Calculated properties

1. zinc-blende SiC(110) surface, hydrogen-terminated film, 10.8 Å thick: HSE06@PBE computed band-gap energy 2.7 eV; vs measured: bulk SiC (3C, F-43m): band gap = 2.2 eV (bulk)
2. bismuth bromide (BiBr3) (C2/m, monoclinic): r2SCAN+D3(BJ) (remark: doubtful) reciprocal of the direction-averaged inverse hole effective mass 2.791 m0
3. aluminum nitride (AlN), neutral Al_i defect, 36-atom simulation cell, Al-rich chemical potentials: r2SCAN+D3(BJ) (remark: doubtful: it includes the strain energy of another functional's geometry) defect formation energy 10.3 eV
4. ordered Hf0.5Ti0.5O2(010) surface (Pc, monoclinic), 10.5 Å thin film: PBEsol computed band-gap energy 3.2 eV; vs measured: Hf0.5Ti0.5O2 (orthorhombic, Pbcn): optical gap = 3.42 eV (nanostructure, nanocrystalline sputtered film, allowed indirect transition, optical transmission)
5. Pt2Mo-type VNi2 (Immm), (010) surface, 7.1 Å film: PBE computed band-gap energy 0.0 eV
6. intermetallic CoAg(11-20) surface (P-6m2, hexagonal), 5.3 Å thin film: r2SCAN computed band-gap energy 0.0 eV
7. titanium vanadium oxide (Ti3VO8) (Cm, monoclinic): WC maximum atom-resolved spin moment 0.874 μ_B
8. Ge3Si (P3m1), (11-20) surface, 5.9 Å film, hydrogen-capped: PW91 conduction band minimum below the vacuum level 3.1 eV